Q: What does N12 give for the Y6Rh5Cu (010) surface (Cmmm) (film thickness 7.2 Å) (remark: doubtful: it includes the strain energy of another functional's geometry)?
A: The surface energy per unit area is 1.45 J m-2.

Task: estimate the hybrid DFT (HSE06) result for the CdIn4As4Se (11-20) surface (R3m) (film thickness 4.3 Å).
Answer: surface energy per unit area 0.39 J m-2

Q: What does SevenNet-l3i5 (machine-learned potential) give for the (100) surface of Pd8CuIn2 (C2/m) (13.3 Å film)?
A: The surface energy per unit area is 1.25 J m-2.

Q: What does DFT (r2SCAN) give for the (11-20) surface of SrAl2H2 (P-3m1) (13.5 Å film) (remark: doubtful: it includes the strain energy of another functional's geometry)?
A: The surface energy per unit area is 1.20 J m-2.

Q: What does vdW-DF2 give for the BeHgZn2S4 (11-20) surface (R3m) (film thickness 7.5 Å) (remark: doubtful: it includes the strain energy of another functional's geometry)?
A: The surface energy per unit area is 0.24 J m-2.

Task: estimate the HISS+SOC result for the TaWMo (100) surface (I4mm) (film thickness 12.7 Å) (remark: doubtful: it includes the strain energy of another functional's geometry).
Answer: surface energy per unit area 4.18 J m-2

Task: estimate the hybrid DFT (HSE06) result for the MnNi4Ge (100) surface (C2/m) (film thickness 7.5 Å) (remark: doubtful: it includes the strain energy of another functional's geometry).
Answer: surface energy per unit area 1.64 J m-2

Q: What does HISS give for the Sc2GaAlN4 (010) surface (C2/m) (film thickness 7.7 Å) (remark: doubtful: it includes the strain energy of another functional's geometry)?
A: The surface energy per unit area is 2.85 J m-2.

Task: estimate the DFT (PBEsol) result for the Sc2NiIn (110) surface (P4/mmm) (film thickness 11.2 Å).
Answer: surface energy per unit area 1.28 J m-2

Task: estimate the hybrid DFT (HSE06) result for the (110) surface of B19 TiPt (Pmma) (5.9 Å film) (remark: doubtful: it includes the strain energy of another functional's geometry).
Answer: surface energy per unit area 2.11 J m-2

Task: estimate the PET-OMAD-S (machine-learned potential) result for the SrPtGa (11-20) surface (P-6m2) (film thickness 10.8 Å).
Answer: surface energy per unit area 0.90 J m-2

Task: estimate the CHGNet 0.3.0 (machine-learned potential) result for the (100) surface of BaAg2GaSn (P4/nmm) (7.1 Å film).
Answer: surface energy per unit area 0.31 J m-2

Q: What does HSE12 give for the (11-20) surface of La2AsTe (R-3m) (11.0 Å film) (remark: doubtful: it includes the strain energy of another functional's geometry)?
A: The surface energy per unit area is 0.97 J m-2.

Task: estimate the DFT (r2SCAN) result for the HgZn2Se3 (010) surface (Cc) (film thickness 6.2 Å).
Answer: surface energy per unit area 0.33 J m-2

Task: estimate the r²SCAN+rVV10 result for the (001) surface of NiSi (Pmmn) (9.4 Å film) (remark: doubtful: it includes the strain energy of another functional's geometry).
Answer: surface energy per unit area 2.29 J m-2

Task: estimate the BLYP result for the (110) surface of β-PtO2 (Pnnm) (15.9 Å film) (remark: doubtful: it includes the strain energy of another functional's geometry).
Answer: surface energy per unit area 0.97 J m-2

Q: What does DFT-LDA give for the (100) surface of Ca2Ir2Ni (Immm) (8.7 Å film)?
A: The surface energy per unit area is 1.95 J m-2.

Q: What does DFT (r2SCAN) give for a (11-20)-oriented surface of Zr3N4 (trizirconium tetranitride) (R-3m) (film thickness 8.5 Å)?
A: The surface energy per unit area is 2.17 J m-2.

Task: estimate the PET-OMat-S (machine-learned potential) result for the ordered InP0.75Sb0.25 (11-20) surface (R3m) (film thickness 8.5 Å).
Answer: surface energy per unit area 0.43 J m-2

Task: estimate the EAM (force field) result for the α2-trititanium aluminide (10-11) surface (film thickness 10.1 Å).
Answer: surface energy per unit area 1.55 J m-2

Q: What does hybrid DFT (HSE06) give for the HfMoN (101) surface (P4/nmm) (film thickness 8.8 Å) (remark: doubtful: it includes the strain energy of another functional's geometry)?
A: The surface energy per unit area is 3.51 J m-2.

Q: What does hybrid DFT (HSE06) give for the delta-Pd2Al3 (11-20) surface (P-3m1) (film thickness 4.2 Å) (remark: doubtful: it includes the strain energy of another functional's geometry)?
A: The surface energy per unit area is 1.47 J m-2.

Task: estimate the PET-OMAD-S (machine-learned potential) result for the (0001) surface of Pt2Ga2Al (P-3m1) (10.3 Å film).
Answer: surface energy per unit area 1.16 J m-2

Task: estimate the DFT (PBEsol) result for the HfPdCu (110) surface (P4/mmm) (film thickness 7.1 Å).
Answer: surface energy per unit area 1.76 J m-2

Q: What does DFT (r2SCAN) give for the Ir5Pt (110) surface (P4/mmm) (film thickness 7.7 Å)?
A: The surface energy per unit area is 2.99 J m-2.

Q: What does hybrid DFT (HSE06) give for the Sc3Zn2In (101) surface (P4/mmm) (film thickness 9.5 Å) (remark: doubtful: it includes the strain energy of another functional's geometry)?
A: The surface energy per unit area is 1.43 J m-2.

Task: estimate the DFT (PBEsol) result for the (010) surface of LaCo2Ga5 (Immm) (13.7 Å film).
Answer: surface energy per unit area 1.45 J m-2

Q: What does DFT (PBEsol) give for the Mn3Ge2 (10-11) surface (R-3m) (film thickness 16.8 Å) (remark: doubtful)?
A: The surface energy per unit area is 1.64 J m-2.

Q: What does DFT (PBEsol) give for the (100) surface of TaW5 (C2/m) (9.5 Å film)?
A: The surface energy per unit area is 4.38 J m-2.

Task: estimate the DFT (PBEsol) result for the (11-20) surface of La2YSc (R3m) (5.3 Å film).
Answer: surface energy per unit area 1.04 J m-2

Q: What does hybrid DFT (HSE06) give for the SrInAlTe4 (100) surface (P4/nbm) (film thickness 4.1 Å)?
A: The surface energy per unit area is 0.18 J m-2.

Q: What does SevenNet-l3i5 (machine-learned potential) give for the Ca2AlTaO6 (010) surface (P21/c) (film thickness 10.8 Å)?
A: The surface energy per unit area is 1.32 J m-2.